Calculations on I4/mcm Fe2B(101) grown on P6/mmm LaCu2(10-11) with r2SCAN+rVV10 yield a work of separation of 2.79 J/m^2, a shortest interatomic distance across the interface of 2.12 Å and a work function difference (Fe2B minus LaCu2) of 1.10 eV.

Calculations on C2/m Ni3Sn4(100) grown on P-3m1 Sc2C(01-11) with r2SCAN+rVV10 yield a work of separation of 3.03 J/m^2, a shortest interatomic distance across the interface of 1.87 Å and a work function difference (Ni3Sn4 minus Sc2C) of 1.05 eV.